First-principles data

| formula | symmetry | case | functional | remark | result |
|---|---|---|---|---|---|
| zinc-blende boron phosphide | - | nitrogen at an interstitial site (N_{i}), 1E20 defects/cc, defect charge +1, free-carrier scattering off | HSE06 (partly with r2SCAN force constants) + T-matrix and Boltzmann transport | the same calculation in r2SCAN missed its lab check on dopants that give free carriers; from a small supercell, whose images affect the defect strongly | LTC at 300 K with a 20 nm boundary MFP 27.3 W/(m·K); LTC at 300 K with a 100 nm boundary MFP 60.2 W/(m·K); LTC at 300 K with a 1000 nm boundary MFP 106 W/(m·K) |
| S substituting for Sc at the Σ11 (113)[1-10] symmetric tilt grain boundary in L12 Al3Sc | - | 1.81 solute atoms per nm² | PBEsol + Landauer transport | the same calculation in r2SCAN missed its lab check on pure metals' clean boundaries; may not be converged | additional specific resistance due to the solute 0.17 fΩ m²; specific resistance 1.88 fΩ m²; average reflection probability R 52.0 %; specific Landauer conductance (per unit area) 0.2760 ×10¹⁵ S/m² |
| InGaZnO4 | P2/m | P on O's site, Ga and Zn ordered in rows, charge 0, spin 1/2, on the O site with 2 Ga and 2 Zn at a mean 2.03 Å, about Cs symmetry, nucleus: O with 1 Zn at 1.97 Å and 3 In at 2.15 to 2.17 Å, 3.03 Å from the atom with the most spin | HSE | this charge is never the stable one | isotropic ¹⁷O HFCC -29.3 MHz; ¹⁷O anisotropic HFCC A_aniso (A∥ = A_iso + 2A_aniso) -6.99 MHz; e²qQ/h for ¹⁷O 1.22 MHz; nuclear quadrupole coupling asymmetry η 0.82; Voronoi spin population of the atom 0.047 electrons; net s-electron spin within the atom's projector augmented-wave sphere 0.004 electrons |
| gas-phase dissociative electron attachment e⁻ + Cu(acac)(C2H4) → Cu(acac)⁻ + C2H4 | - | acac: acetylacetonato | r2SCAN-D4//ωB97X-D3(BJ) | not checked against measurements | reaction threshold energy from thermochemistry at 0 K 1.50 eV |
| clean tungsten (110) surface | - | Mo(CO)6 adsorbed on a full inhibitor layer of pyridine (bound by pyridine → C5H4N* + ½ H2; 4.7 per nm²), 1.48 nm² supercell | r2SCAN+rVV10 | - | shortest O–H distance between the molecule and an inhibitor (O in the molecule, H in the inhibitor) 2.46 Å; h(Mo) of the precursor above the uppermost heavy atom of the unperturbed layer 3.1 Å; net QTAIM (Bader) charge of the adsorbed species -0.07 e |
| OH-covered wurtzite CoO(0001) (5.7 bridging OH/nm²) as a model for the native oxide on Co | - | bis(ethylcyclopentadienyl)ruthenium adsorbed on a full inhibitor layer of acetic acid (bound by AcOH + OH* → C2H3O2* + H2O; 5.7 per nm²), less one molecule per cell,, A = 1.40 nm², P = 10 Pa | transition-state theory on HSE06-D3(BJ)//r2SCAN+rVV10 | not checked against measurements; with estimated vibrations | log10 θ_mol,eq (fractional, non-reactive) at 250 °C -7.5 |
| alpha-quartz silicon dioxide | P3_221 | hafnium-for-silicon substitution (HfSi) | HSE | this charge state isn't settled | minimum Hf–O interatomic distance in charge state 0 1.91 Å; Hf displacement from the ideal lattice site, charge state 0 0.16 Å; minimum Hf–O interatomic distance in charge state -2 1.92 Å; Hf displacement from the ideal lattice site, charge state -2 0.57 Å |
| rutile magnesium fluoride | P4_2/mnm | phosphorus-for-fluorine substitution (PF) | G0W0 from r2SCAN + r2SCAN relaxation energies | the host's gap may be too narrow; not converged with the cell's size; not checked against measurements | (2-/1-) charge transition level above the VBM 9.86 eV |